{"formula": "O vacancy in amorphous In–Hf–Zn–O with a cation ratio In:Hf:Zn of 3:1:2", "case": "EF = E_CBM, μ = ½E(O2)", "xc": "HISS", "remark": "a learned potential made the glass; not checked against measurements; some of its traps are shallow in r2SCAN, and may ionise in a larger cell; at some sites another trap is over 1 eV lower", "standard deviation of the site-dependent formation energy for the charge state q = 0 [eV]": 0.75}
{"formula": "V_O defect in amorphous In-W oxide, In/W = 5/1", "case": "EF = E_CBM, μ = ½E(O2)", "xc": "HSE06", "remark": "a learned potential made the glass; not checked against measurements; single trapped electrons weren't searched, and may be lower in hybrids; at some sites another trap is over 1 eV lower", "standard deviation of the site-dependent formation energy for the charge state q = 0 [eV]": 0.80}
{"formula": "hydrogen interstitial (H_i) in amorphous In-Si oxide with In:Si = 5:1", "case": "EF = E_CBM, μ = ½E(H2)", "xc": "r2SCAN", "remark": "a learned potential made the glass; not checked against measurements; some of its traps are shallow in r2SCAN, and may ionise in a larger cell", "standard deviation of the site-dependent formation energy for the charge state q = -1 [eV]": 0.43}
{"formula": "hydrogen interstitial (H_i) in amorphous Sn-Zn oxide with Sn:Zn = 1:1", "case": "EF = E_CBM, μ = ½E(H2)", "xc": "HSE06", "remark": "a learned potential made the glass; not checked against measurements; some of its traps are shallow in r2SCAN, and may ionise in a larger cell", "standard deviation of the site-dependent formation energy for the charge state q = -1 [eV]": 0.46}